Computed values

Task: estimate the r2SCAN result for rubidium thorium lead sulfide (Rb2ThPbS4) [P2/m, #10].
Answer: formation energy -1.66 eV per atom

Task: estimate the LAK result for TaVAl [Imma].
Answer: density of states within about 0.2 eV of the Fermi level 0.693 states/eV per atom

Task: estimate the HSE06 result for the Rh-Ni compound Rh4Ni [I4/m, #87].
Answer: bulk modulus 275 GPa

Task: estimate the MACE-MPA-0 (machine-learned potential) result for H2HfSe [R3m, #160] (-2.25% biaxial (0001) strain at constant perpendicular cell length).
Answer: energy relative to the unstrained cell 9.044 meV/atom and mean in-plane stress, positive in tension -5.545 GPa

Task: estimate the PBEsol result for V4SiS8 [F-43m].
Answer: density 3.850 g/cm³, mean distance to the nearest neighbour 2.221 Å, lattice constant a 9.445 Å and mean distance from the S site to its first shell of neighbours 2.230 Å

Task: estimate the PBEsol+SOC result for the Zr-Au-Ga-Al compound Zr2Au2GaAl [P-6m2, #187].
Answer: computed band gap 0.00 eV

Q: What does LAK give for Mg2SeTe [R-3m, #166] (+1% uniaxial strain parallel to [1-100])?
A: The energy relative to the unstrained cell is 0.657 meV/atom and the uniaxial stress, positive in tension is 0.895 GPa.

Q: What does MACE-MPA-0 (machine-learned potential) give for Br4CdI2InTl [C2, #5]?
A: The bulk modulus is 14 GPa.